## rutile magnesium difluoride (P4₂/mnm), Zr on the Mg site
DD-RSH-CAM results
zero-phonon line for hole capture in charge state +1: 8.44 eV
reorganisation energy λ for hole capture by a centre of charge +1: 1.86 eV
mean phonon energy of the q → q + 1 hole-capture transition with q = +1: 65 meV
lower bound on the Huang–Rhys factor S for hole capture in charge state +1: 28.4
classical nonradiative hole-trapping barrier (defect charge +1 before capture): 5.85 eV
luminescence band maximum for radiative capture of a hole by the defect with charge +1: 6.59 eV

## normal spinel magnesium aluminium oxide, interstitial N
DD-RSH-CAM results
remark: a lower state may be missing; this method missed its lab check on levels
zero-phonon line for electron capture in charge state +1: 5.02 eV
Franck-Condon shift d_FC for capture of an electron by a center of charge +1: 2.08 eV
⟨ħω⟩ (e⁻ capture, initial q = +1): 122 meV
lower bound to the Huang-Rhys S factor for electron capture at a centre in charge state +1: 17.0
classical NMP barrier (e⁻ capture, initial charge state +1): 1.04 eV
free-to-bound emission peak (radiative electron capture, initial q = +1): 2.94 eV

## α-As2Te3 (C2/m), Sn on As's site, on the 4i site with 6 Te neighbours at a mean 2.87 Å
hybrid DFT (HSE06) results
remark: a charge may not be stable; this method missed its lab check on levels
zero-phonon line for hole capture in charge state -1: 0.48 eV
reorganisation energy λ for hole capture by a centre of charge -1: 0.11 eV
luminescence band maximum for radiative capture of a hole by the defect with charge -1: 0.37 eV
emission FWHM at 300 K for hole capture in charge state -1: 0.18 eV

## germanium, H on a lattice site
r2SCAN with HSE06 band edges results
remark: an unsure finite-size correction; a less sure level; a charge may not be stable; this method missed its lab check on levels
zero-phonon line for hole capture in charge state -2: 0.43 eV
reorganisation energy λ for hole capture by a centre of charge -2: 0.07 eV
emission FWHM at 300 K for hole capture in charge state -2: 0.15 eV

## tetragonal PbTiO3 (P4mm), Cu on Pb's site
DD-RSH-CAM results
remark: this method missed its lab check on levels
zero-phonon line for hole capture in charge state -1: 3.25 eV
reorganisation energy λ for hole capture by a centre of charge -1: 1.79 eV
mean phonon energy of the q → q + 1 hole-capture transition with q = -1: 47 meV
lower bound on the Huang–Rhys factor S for hole capture in charge state -1: 38.2
classical nonradiative hole-trapping barrier (defect charge -1 before capture): 0.30 eV
luminescence band maximum for radiative capture of a hole by the defect with charge -1: 1.47 eV

## gallium monophosphide, W on the Ga site
hybrid DFT (HSE06) results
zero-phonon line for electron capture in charge state +1: 1.23 eV
Franck-Condon shift d_FC for capture of an electron by a center of charge +1: 0.09 eV
free-to-bound emission peak (radiative electron capture, initial q = +1): 1.14 eV
free-to-bound emission linewidth at 300 K (electron capture in charge state +1): 0.16 eV

## C (Fd-3m), H on C's site
r2SCAN with HSE06 band edges results
remark: this method missed its lab check on levels
zero-phonon line for electron capture in charge state 0: 2.77 eV
Franck-Condon shift d_FC for capture of an electron by a center of charge 0: 0.14 eV
⟨ħω⟩ (e⁻ capture, initial q = 0): 122 meV
lower bound to the Huang-Rhys S factor for electron capture at a centre in charge state 0: 1.2
classical NMP barrier (e⁻ capture, initial charge state 0): 12.14 eV
free-to-bound emission linewidth at 300 K (electron capture in charge state 0): 0.31 eV

## MgO (Fm-3m), Au on Mg's site
hybrid DFT (HSE06) results
zero-phonon line for hole capture in charge state -1: 3.42 eV
reorganisation energy λ for hole capture by a centre of charge -1: 1.24 eV
mean phonon energy of the q → q + 1 hole-capture transition with q = -1: 71 meV
lower bound on the Huang–Rhys factor S for hole capture in charge state -1: 17.5
classical nonradiative hole-trapping barrier (defect charge -1 before capture): 0.96 eV
luminescence band maximum for radiative capture of a hole by the defect with charge -1: 2.18 eV

## Al₇InN₈ (Cm), Si on the N site, an ordered alloy, on the 2a site with 4 Al neighbours at a mean 1.94 Å
DD-RSH-CAM results
remark: this method missed its lab check on levels
zero-phonon line for hole capture in charge state -1: 3.13 eV
reorganisation energy λ for hole capture by a centre of charge -1: 0.63 eV
mean phonon energy of the q → q + 1 hole-capture transition with q = -1: 75 meV
lower bound on the Huang–Rhys factor S for hole capture in charge state -1: 8.5
classical nonradiative hole-trapping barrier (defect charge -1 before capture): 2.46 eV
luminescence band maximum for radiative capture of a hole by the defect with charge -1: 2.49 eV

## tetragonal perovskite barium metatitanate, Mg on the Ti site
r2SCAN with HSE06 band edges + a polaron self-interaction correction results
remark: the perfect host is probably unstable at 0 K; a charge may not be stable
zero-phonon line for electron capture in charge state -1: 2.85 eV
Franck-Condon shift d_FC for capture of an electron by a center of charge -1: 1.03 eV
⟨ħω⟩ (e⁻ capture, initial q = -1): 53 meV
lower bound to the Huang-Rhys S factor for electron capture at a centre in charge state -1: 19.3
classical NMP barrier (e⁻ capture, initial charge state -1): 0.81 eV
free-to-bound emission linewidth at 300 K (electron capture in charge state -1): 0.63 eV

## 2H-tungsten(IV) sulfide (P6₃/mmc), Si on the W site
r2SCAN+rVV10 with HSE06 band edges results
zero-phonon line for hole capture in charge state -2: 0.87 eV
reorganisation energy λ for hole capture by a centre of charge -2: 0.04 eV
emission FWHM at 300 K for hole capture in charge state -2: 0.11 eV

## cuprite red copper oxide, F on the O site
hybrid DFT (HSE06) results
remark: a charge may not be stable; this method missed its lab check on levels
zero-phonon line for electron capture in charge state 0: 1.27 eV
Franck-Condon shift d_FC for capture of an electron by a center of charge 0: 0.13 eV
⟨ħω⟩ (e⁻ capture, initial q = 0): 34 meV
lower bound to the Huang-Rhys S factor for electron capture at a centre in charge state 0: 3.8
classical NMP barrier (e⁻ capture, initial charge state 0): 2.50 eV
free-to-bound emission peak (radiative electron capture, initial q = 0): 1.14 eV

## B-ditantalum pentoxide (C2/c), Re on the Ta site
r2SCAN with HSE06 band edges results
zero-phonon line for hole capture in charge state +1: 2.44 eV
reorganisation energy λ for hole capture by a centre of charge +1: 0.89 eV
mean phonon energy of the q → q + 1 hole-capture transition with q = +1: 79 meV
lower bound on the Huang–Rhys factor S for hole capture in charge state +1: 11.2
classical nonradiative hole-trapping barrier (defect charge +1 before capture): 0.67 eV
emission FWHM at 300 K for hole capture in charge state +1: 0.66 eV

## β-trisilicon tetranitride, Bi on the Si site
r2SCAN with HSE06 band edges results
remark: a charge may not be stable; this method missed its lab check on levels
zero-phonon line for electron capture in charge state 0: 3.85 eV
Franck-Condon shift d_FC for capture of an electron by a center of charge 0: 0.92 eV
⟨ħω⟩ (e⁻ capture, initial q = 0): 96 meV
lower bound to the Huang-Rhys S factor for electron capture at a centre in charge state 0: 9.6
classical NMP barrier (e⁻ capture, initial charge state 0): 2.34 eV
free-to-bound emission linewidth at 300 K (electron capture in charge state 0): 0.72 eV

## diamond cubic Si (Fd-3m), Fe on Si's site
DD-RSH-CAM results
remark: this method missed its lab check on levels
zero-phonon line for hole capture in charge state -1: 0.67 eV
reorganisation energy λ for hole capture by a centre of charge -1: 0.10 eV
mean phonon energy of the q → q + 1 hole-capture transition with q = -1: 46 meV
lower bound on the Huang–Rhys factor S for hole capture in charge state -1: 2.2
classical nonradiative hole-trapping barrier (defect charge -1 before capture): 0.80 eV
luminescence band maximum for radiative capture of a hole by the defect with charge -1: 0.57 eV

## dysprosium sesquioxide (Ia-3), Si on the O site
r2SCAN with HSE06 band edges results
remark: an unsure finite-size correction
zero-phonon line for hole capture in charge state +3: 3.27 eV
reorganisation energy λ for hole capture by a centre of charge +3: 0.95 eV
mean phonon energy of the q → q + 1 hole-capture transition with q = +3: 50 meV
lower bound on the Huang–Rhys factor S for hole capture in charge state +3: 19.1
classical nonradiative hole-trapping barrier (defect charge +3 before capture): 1.41 eV
emission FWHM at 300 K for hole capture in charge state +3: 0.59 eV